With a mean-field microkinetic model on optB88-vdW//rev-vdW-DF2 (worse than guessing on published processes), we obtain for thermal (plasma-free) ALD of Ru on Ru(0001), RuCl4 + (CH3)3CNH2 chemistry (doses: 10 Pa for 2 s then 100 Pa for 10 s, with 5 s purges) (remark: this model missed its lab check; no growth of Ru; that may be false, as this functional puts deposition too far uphill) a net areal density of Ru atoms added per cycle at 100 °C of 0.00 atoms/nm² and a net areal density of Ru atoms added per cycle at 200 °C of 0.091 atoms/nm².